Calculated properties

## Al<sub>4</sub>N<sub>2</sub>PSb (space group Cm)
r2SCAN+SOC results
remark: doubtful: it includes the strain energy of another functional's geometry
heat of formation: -0.49 eV per atom